Simulation summary

Q: What does r2SCAN give for an O atom (bonded to 2 Ga and 2 Zn at 1.93 to 2.06 Å) in amorphous InGaZnO₄ generated with a cooling rate of 3 K/ps (pristine structure from quench run 4) (remark: such values missed their lab check; a learned potential made the glass)?
A: The nuclear quadrupole coupling constant C_Q of ¹⁷O is 3.12 MHz and the EFG asymmetry parameter η is 0.60.